1. NiLiGe [P4/nmm]: DFT-PBEsol volume 14.8 Å³/atom
2. ordered Mg₀.₇₅Hg₀.₂₅Po [Pmn2₁]: r2SCAN+rVV10 volume 36.8 Å³/atom
3. Cd₂Si₃Se₇S [Cm]: DFT-r2SCAN volume 29.1 Å³/atom
4. Al₄CuSc [I4/mmm]: DFT-r2SCAN volume 15.7 Å³/atom
5. LiCoSiO4 [C2]: r2SCAN+U volume 11.9 Å³/atom
6. V₆Ti₄BaO₂₄ [R3̄]: r2SCAN+U volume 15.2 Å³/atom
7. RaNaH₃ [Imma]: DFT-r2SCAN volume 16.5 Å³/atom
8. AgSi₂As₃ [Imm2]: HSE06+D3 volume 21.3 Å³/atom